Computed values

monoclinic Hg₂ZnTe₃ (space group Cc, No. 9) by QSGW with the vertex -> quasiparticle band gap from QSGW including vertex corrections 0.80 eV, vertex-corrected QSGW direct band gap 0.80 eV